RPBE on rescaled r²SCAN geometries gives cleavage fracture on a (100) plane decorated with Mn_Ti substitutional defects in titanium nitride in Fm-3m (Mn at 2.79 atoms per nm² = 1 per 4 primitive cells of the plane, no net charge, fracture between atomic planes spaced 2.12 Å, Ti+N-terminated on both sides) (remark: not checked against measurements) a rigid ΔW_sep per Mn atom (doped minus pure crystal) of -0.58 eV, a rigid-block cohesive strength estimated at the separation of maximum traction in r2SCAN of 24.3 GPa and a relative change in peak traction compared with the pure crystal, estimated at the r2SCAN peak opening of -9.8 %.